At the ωB97M-V//ωB97X-D3(BJ) level, the gas-phase dissociative electron attachment e⁻ + InHMe → InMe + H⁻ (remark: not checked against measurements) shows a thermochemical threshold energy at 0 K of 0.65 eV.
At the DD-PBE0 on HSE06 geometries level, Mg on Si's site next to interstitial H in 4H-SiC (P63mc) (4H polytype, charge 0, spin 1/2, on the quasi-cubic site of Si, about C1 symmetry, nucleus: H with 1 C at 1.08 Å and 1 Mg at 1.75 Å, part of the defect, 3.04 Å from the atom with the most spin) shows an isotropic ¹H hyperfine coupling a of -0.16 MHz, an axial ¹H hyperfine coupling b (A∥ = a + 2b) of 1.41 MHz and a net spin on the atom (in its Voronoi cell) of 0.004 electrons.
According to r2SCAN+rVV10, Rh single atom on pristine InSe monolayer, free-standing (where it lands) (remark: this method missed its lab check) has a distance from the sheet's mid-plane of 2.71 Å.
At the RPBE + defect scattering theory level, Mg at the Si position (Mg_Si) in titanium disilicide (Fddd) (with a the shortest axis and c the longest) (remark: not checked against measurements) shows a residual resistivity in the dilute limit (averaged over directions) of 13.4 μΩ cm per at.%.
According to PBE0-D3(BJ) on r2SCAN+rVV10 geometries, the reaction Si-O + H2 → Si-H + H-O of one molecule with one Si-O bond in methylated silica glass (SiCOH) with three Si atoms for every two methyl groups (simulation cell Si27C18O45H54) (lowest found in a search over such bonds) (remark: barely checked against measurements; the glass is a bond-switching model; probably about 0.2 eV too low, to judge by coupled cluster on molecules) has a transition-state energy (relative to the free gas and the empty glass) of 2.36 eV.
According to LAK ΔSCF on r2SCAN geometries, the O atom (of those within 4 Å) whose 1s level changes most at an O vacancy holding one H (charge -1; with two electrons trapped on metals) in a-InGaZnO (In:Ga:Zn = 2:3:1) (remark: not checked against measurements; a learned potential made the glass; most sites may ionize in a larger cell; some sites include a lasting rearrangement of the glass; most sites are probably less stable than at charge +1) has a scatter (1σ) of the core-level O 1s binding-energy shift (over 6 sites) of 0.53 eV.
At the r2SCAN on HSE06 geometries level, F at the O position (F_O) in corundum (alumina) (charge 0, spin 1/2, about C2 symmetry, nucleus: Al with 1 F at 1.78 Å and 5 O at 1.85 to 1.97 Å, 2.96 Å from the atom with the most spin, mean of 2 alike) (remark: this charge is never the stable one; the isotropic part lacks core polarization) shows an isotropic ²⁷Al hyperfine coupling a of 23.7 MHz and an axial ²⁷Al hyperfine coupling b (A∥ = a + 2b) of 1.49 MHz.
According to r2SCAN-D4/SMD//B3LYP-D4 with 12 explicit outer waters, the aqueous half-reaction [Fe(NH3)5(H2O)]³⁺ + e⁻ ⇌ [Fe(NH3)5(H2O)]²⁺ (remark: the method's mean absolute error on like measurements is 0.30 V) has a standard reduction potential vs SHE of 0.20 V.
At the HSE06 level, YAuSn (P63mc) (r2SCAN structure) shows a product ρλ of resistivity and mean free path (constant mean free path, along a) of 98.7 ×10⁻¹⁶ Ω m², a product ρλ of resistivity and mean free path (constant mean free path, along c) of 205 ×10⁻¹⁶ Ω m² and a product ρλ of resistivity and mean free path (constant mean free path, from the conductivity's mean over directions) of 119 ×10⁻¹⁶ Ω m².
At the r2SCAN+rVV10 level, AlMe3 adsorbed on bare In0.5Ga0.5As(110) (coverage 0.69 per nm², intact) (remark: the alloy is an ordered stand-in) shows a net Bader charge on the adsorbate of 0.21 e and a vacuum level shift on adsorption of -0.22 eV.
According to r2SCAN ΔSCF on r2SCAN+rVV10 geometries, a surface O atom (bonded to 3 Hf, and to Hf of the adsorbate; 1.0 Å below the adsorbate-free surface's top heavy atom) beside the adsorbed product of the step O-H* + HfI4 → O-HfI3* + HI on hydroxylated monoclinic HfO2 (-111) facet with 2.3 terminal OH and 2.3 μ-OH groups per nm² (coverage 0.76 per nm²) (remark: its lab check passed, but had no case like this; the product may have lower forms) has a core-level O 1s binding energy (from the vacuum level of the adsorbate-free surface, calibrated to one measured line) of 535.34 eV, a core-level O 1s binding-energy shift (relative to the substrate's own line) of 0.14 eV, an initial-state part of the O 1s shift (relative to the substrate's own line) of 0.24 eV and a final-state (screening) part of the O 1s shift (relative to the substrate's own line) of -0.10 eV.
According to optB86b-vdW on r2SCAN geometries, vacancy-assisted Al migration in tantalum nitride (P-6m2) (on Ta's site, paired with a vacancy of Ta) (remark: not checked against measurements; a structure wasn't relaxed in its final electronic state; activation energies built on it missed their lab check) has a migration barrier (within the (001) plane) of 3.37 eV, a upper bound on the migration barrier (in all three dimensions) of 4.14 eV and a top of the highest hop in which the guest moves (above the lowest guest-vacancy pair) of 1.14 eV.
At the ωB97M-V/SMD//B3LYP-D4 level, the SiH2(GeH3)-GeH3 + 2 HF reaction (aqueous, Si-Ge cleavage, SiGe cluster model) (3 further explicit waters, etchant at 1 mol/L, its parts already together, direct path with no adduct) (remark: this method missed its lab check; ωB97M-V's barriers for Ge and SiGe are far above those from measured etch rates) shows a Gibbs energy barrier at 25 °C (largest rise from the reactants or any minimum reached first) of 106.5 kJ/mol and a log10 of the Eyring rate per bond in s⁻¹ (25 °C, 1 mol/L of preassociated etchant) of -5.9.
According to RPBE ΔSCF on r2SCAN+rVV10 geometries, a C atom (in CHO; bonded to H and O, and to Ir of the surface) of reacted HCHO (split into CHO (on Ir) and H (on Ir)) on bare Ir(111) (coverage 0.98 per nm²) (remark: not checked against measurements; other products may be lower) has a core-level C 1s binding-energy shift (relative to C bonded to 2 H and O in gaseous HCHO, after adding the adsorbate-free surface's work function) of -4.00 eV.
At the HSE06 level, C at the Y position (C_Y) in YAG (YAG) (Ia-3d) (remark: the host's gap may be too narrow; this method missed its lab check) shows a transition level above valence band (+1/0) of 3.67 eV, a transition level below conduction band (+1/0) of 2.63 eV, a transition level above valence band (0/-1) of 4.21 eV, a transition level below conduction band (0/-1) of 2.08 eV, a transition level above valence band (-1/-2) of 5.08 eV and a transition level below conduction band (-1/-2) of 1.22 eV.
According to ωB97M-V/C-PCM//B3LYP-D4, Si–O bond cleavage in the low-k organosilicate cluster model Si(CH3)(OH)2–OSiH3 by HF2⁻ with NH4⁺ in aqueous solution (3 further explicit waters, etchant at 1 mol/L, its parts already together, associative path) (remark: this method missed its lab check) has a Gibbs energy of the reactant complex relative to the separated reactants (25 °C) of 25.7 kJ/mol, a Gibbs energy of the first transition state relative to the separated reactants (Si-F forms, 25 °C) of 79.8 kJ/mol, a Gibbs energy of the intermediate relative to the separated reactants (adduct, 25 °C) of 49.0 kJ/mol, a Gibbs energy of the second transition state relative to the separated reactants (Si-O breaks and H transfer, 25 °C) of 59.8 kJ/mol and a Gibbs energy of the product complex relative to the separated reactants (25 °C) of 11.0 kJ/mol.
At the ωB97M-V/C-PCM//B3LYP-D4 level, the aqueous cleavage of the Zr-O bond of ZrF3-OZr(OH)3 (a cluster model of ZrO2) by HF (3 further explicit waters, etchant at 1 mol/L, a path on which the metal first binds the new group) (remark: this method missed its lab check; the change with temperature is unreliable; another path, with a much lower barrier, may be taken instead; the metal has fewer neighbors than in many solids, so may react far more easily than its film; the metal may hold too few waters; ωB97M-V's barriers on metals are below measured ones; forms with a further bridge, which can be much lower, were left out) shows a log10 of the Eyring rate per bond in s⁻¹ (80 °C, 1 mol/L of etchant) of 3.0.
According to RPBE on r2SCAN+rVV10 geometries, a shorted capacitor of polar (Pca21) Hf0.5Zr0.5O2 (111) between Ru(0001) electrodes (6 cation planes thick, ordered alloy, hcp Ru strained to fit the film, abrupt single-domain model, polarization counted from cubic fluorite, with Y in place of all the outermost cations and 1/2 O removed for each outermost cation at its top interface, polarized toward the top interface) (remark: the same calculation in HSE06 missed its lab check) has an electron barrier (interface that the polarization points away from) of 1.58 eV, an electron barrier (interface that the polarization points toward) of 1.86 eV, a hole barrier (interface that the polarization points away from) of 2.49 eV and a hole barrier (interface that the polarization points toward) of 2.21 eV.
At the scalar-relativistic Hartree-Fock level, the Cd + I system (two neutral atoms in free space) (lowest electronic state found, classical scattering by the repulsive part of the potential, by centre-of-mass energy) (remark: not checked against measurements) shows a momentum-transfer cross section (at 100 eV) of 5.61 Å², a momentum-transfer cross section (at 300 eV) of 3.66 Å², a momentum-transfer cross section (at 1000 eV) of 2.08 Å² and a momentum-transfer cross section (at 3000 eV) of 1.12 Å².
At the r2SCAN+rVV10 level, polar orthorhombic ZrO2 (space group Pca2₁) ((011) film at +2% biaxial strain, single domain, axis 1 the long one and 3 along the polarization as counted from fluorite) shows a clamped-ion piezoelectric constant e33 of 0.64 C/m², an internal-strain part of the piezoelectric constant e33 of -2.50 C/m² and a clamped-ion elastic constant C33 of 405 GPa.
According to LAK on r2SCAN geometries, an O atom (bonded to 2 Ga and 1 Zn; 2.79 Å from the defect) at an O vacancy holding one H (charge -1; as H on metal; the missing O was bonded to 2 Ga and 2 Zn; nearest metals Ga at 1.3 Å, Zn at 1.8 Å, Zn at 2.1 Å, Zn at 3.2 Å and Zn at 3.4 Å) in amorphous Ga-Zn oxide (Ga:Zn = 1:1) (remark: such values missed their lab check; a learned potential made the glass; metals trap two of the electrons, and in HSE06 such forms are almost never as stable as charge +1; the sign means little, as η is near 1) has a quadrupole coupling C_Q of ¹⁷O of 4.46 MHz.
At the PBEsol ΔSCF on r2SCAN+rVV10 geometries level, an N atom (bonded to 2 C, and to Ru of the surface) of intact adsorbed 1,2,4-triazole on clean Ru(0001) (coverage 0.99 per nm²) (remark: not checked against measurements) shows a core-level N 1s binding-energy shift (relative to N bonded to 2 C in gaseous triazole, after adding the adsorbate-free surface's work function) of -1.41 eV.
At the PBEsol on HSE06 geometries level, a C–vacancy defect pair (C_O–V_O) in β-gallium oxide (charge +1, spin 1/2, on the O site with 3 Ga at a mean 1.91 Å and the O site with 4 Ga at a mean 2.01 Å, about Cs symmetry, nucleus: O with 3 Ga at 1.82 to 1.96 Å, 2.82 Å from the atom with the most spin, mean of 2 alike) (remark: this charge is never the stable one) shows an isotropic ¹⁷O hyperfine coupling a of -26.0 MHz, an axial ¹⁷O hyperfine coupling b (A∥ = a + 2b) of -4.24 MHz, a quadrupole coupling eQVzz/h of ¹⁷O of 6.46 MHz and a net spin on the atom (in its Voronoi cell) of 0.029 electrons.
At the PBEsol level, Zn-substituted polar orthorhombic ZrO2 with Zn on 3.12% of cation sites and 1.56% of the O sites vacant to compensate it ((111) film at -2% biaxial strain, one quasi-random Zr31ZnO63 cell, single domain, axis 1 the long one and 3 along the polarization as counted from fluorite) (remark: not checked against measurements) shows an elastic constant C44 of 77 GPa, an elastic constant C55 of 82 GPa and an elastic constant C66 of 115 GPa.